Calculated properties

| formula | symmetry | system | functional | defect acceptor level above the VBM (DD-RSH-CAM) [eV] | deepest defect level from the nearest band edge (DD-RSH-CAM) [eV] | DD-RSH-CAM depth of the anion-vacancy donor level below the CBM [eV] |
|---|---|---|---|---|---|---|
| Al2SrS4 | Cccm, No. 66 | S vacancy defect (VS) | the study of a defect in DD-RSH-CAM (on r2SCAN's structures) | 4.94 | 2.64 | 3.27 |